harmonic transition-state theory on r²SCAN+rVV10//rev-vdW-DF2 predicts that HCOOH(ads) → CHOH(ads) + O(ads) on Mo(110) at a CO precoverage of 10.7 nm⁻² (lateral cell area: 1.12 nm²) (remark: the same calculation in rev-vdW-DF2 missed its lab check on clean surfaces' barriers; any barrier to entering the layer is left out) has a decadic logarithm of the reactive sticking coefficient at 300 °C in the absence of blocking by the layer of -3.1.
harmonic transition-state theory on RPBE//rev-vdW-DF2 gives the reaction Ni(CH2CHCH2)(Cp)* → Ni(Cp)* + CH2CHCH2* on Si-terminated NiSi2(111) precovered with 2.6 N(CH3)2 per nm² (lateral cell area: 1.15 nm²) (remark: may be too fast, as any rise to the separated fragments isn't counted) a decadic logarithm of the reactive sticking coefficient at 300 °C in the absence of blocking by the layer of -15.0.
harmonic transition-state theory on r²SCAN+rVV10//rev-vdW-DF2 predicts that the reaction (CH3)2NNH2* → N(CH3)2* + NH2* on Ru(0001) precovered with 1.3 hfac per nm² (1.59 nm² cell, hfac: hexafluoroacetylacetonate) (remark: the same calculation in rev-vdW-DF2 missed its lab check on clean surfaces' barriers; any barrier to entering the layer is left out; may be too fast, as any rise to the separated fragments isn't counted) has a decadic logarithm of the reactive sticking coefficient at 300 °C in the absence of blocking by the layer of 0.0.
harmonic transition-state theory on optB88-vdW//rev-vdW-DF2 gives the surface reaction Rh(hfac)(CO)2* -> Rh(CF3C(O)CC(CF3)O)(CO)2* + H* over the (111) facet of Rh precovered with 23.5 B per nm² (1.57 nm² cell, hfac: hexafluoroacetylacetonate) (remark: the same calculation in rev-vdW-DF2 missed its lab check on clean surfaces' barriers; the layer has a lower arrangement that the search missed; the barrier may be too high, as the path starts above the reactants' lowest state; the surface itself rearranges; the layer rearranges into a higher form than its reference, and a lower one may exist; the search may have missed a lower arrangement of the layer; only an estimate, as no saddle converged; may be too fast, as any rise to the separated fragments isn't counted) a log10 γ at 300 °C, γ = reaction probability per gas-surface collision of 0.0.
harmonic transition-state theory on r²SCAN+rVV10//rev-vdW-DF2 predicts that Co(CH2CHCH2)(CO)3* → Co(CH2CHCH2)(CO)2* + CO* on N(CH3)2-precovered (2.6 nm⁻²) Co/Si-terminated CoSi(100) (lateral cell area: 1.56 nm²) (remark: the same calculation in rev-vdW-DF2 missed its lab check on clean surfaces' barriers; the slab's lower magnetic state isn't used; may be too fast, as any rise to the separated fragments isn't counted) has a decadic logarithm of the reactive sticking coefficient at 300 °C in the absence of blocking by the layer of 0.0.
harmonic transition-state theory on RPBE//rev-vdW-DF2 predicts that the reaction ScCp2Cl* → ScCpCl* + (Cp)* on Al/Sc-terminated Al3Sc(111) precovered with 2.5 (Cp) per nm² (2.03 nm² cell) (remark: the path may rise further; a lower path may have been missed; only an estimate, as no saddle converged; may be too fast, as any rise to the separated fragments isn't counted; DFT didn't follow the whole path) has a decadic logarithm of the reactive sticking coefficient at 300 °C in the absence of blocking by the layer of -21.4.
harmonic transition-state theory on optB88-vdW//rev-vdW-DF2 gives SiH3Cl* scission to SiH2Cl* + H* on Si-terminated IrSi (011) (axis convention b < a < c) precovered by 19.1 Ir nm⁻² (lateral cell area: 1.57 nm²) (remark: the same calculation in rev-vdW-DF2 missed its lab check on clean surfaces' barriers; the saddle is mainly another motion than the bond's breaking) a log10 γ at 300 °C, γ = reaction probability per gas-surface collision of 0.0.
harmonic transition-state theory on optB88-vdW//rev-vdW-DF2 predicts that the reaction Cu(P(CH3)3)(acac)* → Cu(acac)* + P(CH3)3* on Al-terminated θ-CuAl2(001) precovered with 1.6 acac per nm² (1.83 nm² cell, acac: acetylacetonate) (remark: the same calculation in rev-vdW-DF2 missed its lab check on clean surfaces' barriers; the saddle has no imaginary mode on a rigid slab; the surface itself rearranges; any barrier to entering the layer is left out; may be too fast, as any rise to the separated fragments isn't counted) has a decadic logarithm of the reactive sticking coefficient at 300 °C in the absence of blocking by the layer of 0.0.
harmonic transition-state theory on optB88-vdW//rev-vdW-DF2 gives the reaction H2O* → OH* + H* on Ir(211) precovered with 1.6 hfac per nm² (1.82 nm² cell, hfac: hexafluoroacetylacetonate) (remark: the same calculation in rev-vdW-DF2 missed its lab check on clean surfaces' barriers; any barrier to entering the layer is left out) a decadic logarithm of the reactive sticking coefficient at 300 °C in the absence of blocking by the layer of -1.2.
harmonic transition-state theory on optB88-vdW//rev-vdW-DF2 gives SiCl4* → SiCl3* + Cl* on Ru/Si-terminated CsCl-type RuSi(110) with 12.3 O/nm² preadsorbed (lateral cell area: 0.97 nm²) (remark: the same calculation in rev-vdW-DF2 missed its lab check on clean surfaces' barriers; the layer has a lower arrangement that the search missed; the surface itself rearranges; counts from the reactant's rearranged layer; the search may have missed a lower arrangement of the layer; may include a further rebuilding of the surface; only an estimate, as no saddle converged; may be too fast, as any rise to the separated fragments isn't counted; DFT didn't follow the whole path) a decadic logarithm of the reactive sticking coefficient at 300 °C in the absence of blocking by the layer of -16.5.
harmonic transition-state theory on rev-vdW-DF2 gives SiH3CH3* dissociation to SiH2CH3* and H* on CH3CH(CH3)O-precovered (4.4 nm⁻²), Si-terminated C54-TiSi2(111) (lateral cell area: 1.36 nm²) (remark: this method missed its lab check on clean surfaces' barriers; the layer has a lower arrangement that the search missed; the saddle has no imaginary mode on a rigid slab; the surface itself rearranges; counts from the reactant's rearranged layer; the top may be too high, as its layer is in a higher form than the reactant's; the search may have missed a lower arrangement of the layer; may be too fast, as any rise to the separated fragments isn't counted; a reactant or product has no intact minimum) a decadic logarithm of the reactive sticking coefficient at 300 °C in the absence of blocking by the layer of -14.4.
harmonic transition-state theory on rev-vdW-DF2 gives the reaction Ni(acac)2* → Ni(acac)* + acac* on Ni/Si-terminated NiSi(111) precovered with 5.2 Cl per nm² (1.54 nm² cell, acac: acetylacetonate) (remark: this method missed its lab check on clean surfaces' barriers; the layer rearranges into a higher form than its reference, and a lower one may exist; the search may have missed a lower arrangement of the layer; a lower path may have been missed; any barrier to entering the layer is left out; the saddle is mainly another motion than the bond's breaking; may be too fast, as any rise to the separated fragments isn't counted; DFT didn't follow the whole path) a decadic logarithm of the reactive sticking coefficient at 300 °C in the absence of blocking by the layer of -0.7.
harmonic transition-state theory on optB88-vdW//rev-vdW-DF2 gives the reaction HCl* → Cl* + H* on Si-terminated Mo3Si(110) precovered with 8.9 C per nm² (1.35 nm² cell) (remark: the same calculation in rev-vdW-DF2 missed its lab check on clean surfaces' barriers; the surface itself rearranges; may include a further rebuilding of the surface; any barrier to entering the layer is left out) a decadic logarithm of the reactive sticking coefficient at 300 °C in the absence of blocking by the layer of -0.9.
harmonic transition-state theory on r²SCAN+rVV10//rev-vdW-DF2 gives I loss from SiI2* to give SiI* and I* on the Si-terminated (10-11) facet of hexagonal-phase MoSi2 (remark: the same calculation in rev-vdW-DF2 missed its lab check on barriers) a log10 γ at 300 °C, γ = reaction probability per gas-surface collision of 0.0.
harmonic transition-state theory on rev-vdW-DF2 predicts that the reaction SiH3N(CH3)2* → N(CH3)2* + SiH3* on Si-terminated MnP-type RhSi(011) (axes b < a < c) precovered with 3.8 N(CH3)2 per nm² (1.58 nm² cell) (remark: this method missed its lab check on clean surfaces' barriers; the layer rearranges into a higher form than its reference, and a lower one may exist; any barrier to entering the layer is left out; only an estimate, as no saddle converged; may be too fast, as any rise to the separated fragments isn't counted) has a decadic logarithm of the reactive sticking coefficient at 300 °C in the absence of blocking by the layer of -5.7.
harmonic transition-state theory on RPBE//rev-vdW-DF2 gives cleavage of SiH3N(CH3)2* into SiH2N(CH3)2* + H* on a TaSi2(10-12) slab terminated by Si and pre-covered by 7.9 CH3 per nm² (lateral cell area: 1.53 nm²) (remark: the layer has a lower arrangement that the search missed; the surface itself rearranges; may be too fast, as any rise to the separated fragments isn't counted) a decadic logarithm of the reactive sticking coefficient at 300 °C in the absence of blocking by the layer of -27.8.